Simulation summary

At the r²SCAN+U level, BaCo2O4 [I-4, #82] shows a net magnetic moment μ of 0.00 μB per atom.